{"formula": "Ce₅ThN₆", "sg": "C2/m, no. 12", "xc": "r2SCAN", "nearest neighbours (Th–N) [Å]": 2.53, "nearest neighbours (Ce–N) [Å]": 2.55}
{"formula": "Ir₅Ga₂Si", "sg": "Pbam, no. 55", "xc": "r2SCAN", "interband ε2 (0.5 eV)": 42, "interband ε2 (0.75 eV)": 41, "interband ε2 (1 eV)": 34, "interband ε2 (1.25 eV)": 27, "interband ε2 (1.5 eV)": 28, "interband ε2 (2 eV)": 31}